Calculated properties

Formula	Space group	measured	Theory	Mass density [g/cm^3]	Formation energy with respect to competing phases [meV atom⁻¹]	Crystal binding energy relative to isolated atoms [eV per atom]
CsLaZnTe3	Cmcm	density 5.248 g/cm³ (orthorhombic, 153 K, calculated from X-ray cell)	GGA-PBE	4.91	-10	3.38